Calculated properties

At the DFT (r2SCAN) level, Ba₂CuAgAu₆ in C2/m shows a DOS(EF) (with SOC) of 0.30 per eV per atom. At the r²SCAN+rVV10 level, CoPtSb₆ in C2/m shows a DOS(EF) (with SOC) of 0.41 per eV per atom. At the DFT (r2SCAN) level, HfMnB4 in P6/mmm shows a DOS(EF) (with SOC) of 0.12 per eV per atom and a SOC-corrected cohesive energy of 6.34 eV/atom. According to DFT (r2SCAN), Pt₃Ga₂Sn in P2₁/m has a DOS(EF) (with SOC) of 0.27 per eV per atom. According to DFT (r2SCAN), V₁₃W₃ in Amm2 has a DOS(EF) (with SOC) of 1.41 per eV per atom and a SOC-corrected cohesive energy of 5.21 eV/atom. At the DFT (r2SCAN) level, Th2Zn2In in Cmmm shows a DOS(EF) (with SOC) of 0.65 per eV per atom. At the DFT (r2SCAN) level, Ca₃Au₄Al₄ in I4̄3m shows a DOS(EF) (with SOC) of 0.55 per eV per atom. At the DFT (r2SCAN) level, Pt₅AuZn₂ in Pbam shows a DOS(EF) (with SOC) of 0.82 per eV per atom.